* monoclinic HfZrS$_{3}$Se (space group C2/m, no. 12): r²SCAN+D3(BJ) mean layer spacing 5.973 angstrom
* WMo2ReS8 (space group Cm): r²SCAN+D3(BJ) mean layer spacing 6.099 angstrom
* monoclinic PdTeI$_{2}$ (space group P2$_{1}$/m, no. 11): r²SCAN+D3(BJ) (remark: doubtful: this method may have relaxed the cell to another structure than the given one) mean layer spacing 8.729 angstrom
* monoclinic Sn$_{2}$WMo$_{2}$S$_{10}$ (space group Cm, no. 8): HSE06+D3 mean layer spacing 6.212 angstrom